Crystal	Symmetry	System	Method	Remark	Effective mass of electrons [m0]
CaPbTe2	P4/mmm, no. 123	(001) in-plane biaxial strain of +0.8%	GGA-PBE	-	0.14
ordered Ge0.25Si0.75C	P3m1, no. 156	uniaxially strained by -1.5% along [0001]	GGA-PBEsol	-	0.35
CuK2Sb	Cmcm, no. 63	-	TASK	-	0.49
CdI2-type MgI2	P-3m1	-	PBE+D3(BJ)	-	0.47
CaZrO2Se	P4/mmm	-	GGA-PBEsol	-	0.43
AuBr	I41/amd, no. 141	under 2 GPa pressure	PBE+D3	-	0.65
ordered Sn0.5Ge0.5O	P4/nmm, no. 129	(001) in-plane biaxial strain of +0.8%	r2SCAN+rVV10	-	0.27
ordered Mg0.4Zn0.6O	R-3m, no. 166	under 9 GPa pressure	r²SCAN	-	0.30
InGaAl2O6	Cm	+3% biaxial strain in the (010) plane, other dimensions held	DFT-LDA	-	0.28
AlGaInO6Y	R3, no. 146	(0001) in-plane biaxial strain of +1%	r2SCAN+D3(BJ)-ATM	-	0.35
Cl3Fe	-	ultrathin sheet	GGA-PBE	doubtful	2.24
In4Se3S	R3m	-	PBE+D3(BJ)	-	0.08
Ge3O8Zr	C222, no. 21	biaxially strained by +1% in the (001) plane, cell otherwise fixed	GGA-PBE	-	0.37
LaOH	Fddd	at 6 GPa	GGA-PBE	-	0.55
AuAlO2	R-3m	-	DFT-LDA	-	0.55
ordered Sc0.5Al0.5N	P4/mmm, no. 123	-	GGA-PBEsol	-	0.21
Mg8S5Se3	P3m1	-	vdW-DF-cx	-	0.23
LuGa2AlS6	R3	-	WC	-	0.38
ordered Hf0.5Zr0.5S2	C2/m, no. 12	(100) in-plane biaxial strain of -1%	PBE+D3(BJ)	doubtful	0.51
ordered WS1.75Te0.25	P3m1, no. 156	uniaxially strained by +3% along [11-20]	GFN1-xTB (tight binding)	-	0.62
Ga2AlBN4	P3m1	-	rev-vdW-DF2	-	0.29
CdH2O2	P-3m1	+1.5% uniaxial strain along [11-20]	rev-vdW-DF2	-	0.31
BaCa2O9Sn3	P4/mmm, no. 123	-	optB88-vdW	-	0.15
ordered GaSe0.5S0.5	P63mc, no. 186	uniaxially strained by -1% along [1-100]	PBE+D3(BJ)	doubtful	0.42
SnGeO3	C2/m	+1.5% biaxial strain in the (001) plane	r2SCAN+rVV10	-	0.35
Hf2O6Zr	P-3m1, no. 164	-	GGA-PBE	-	0.97
GaIn2N4Y	Cm, no. 8	-	DFT-LDA	-	0.10
Mg5ZnS6	C2/m	+2% uniaxial strain along [100], other dimensions held	WC	-	0.37
As6Ga8PSb	Pmm2, no. 25	(001) in-plane biaxial strain of +2%	GGA-PBEsol	doubtful: the gap is so narrow that the bands may be inverted	0.02
Pb2HfTiO6	Fm-3m	-	PBE+U	-	0.27
Cd3Mg4O7	Imm2	+0.5% uniaxial strain along [010]	DFT-LDA	-	0.23
Ge2O6Sn	C2, no. 5	-	GGA-PBE	-	0.41